Ru substitutional for Al at the θ-CuAl2 (211) twin boundary, substituting for Al 1.7 Å from the boundary plane, one solute atom per 0.74 nm² | DFT-r2SCAN (remark: not checked against measurements) | segregation energy relative to a substitutional site in bulk CuAl2 (negative = favorable segregation) -0.52 eV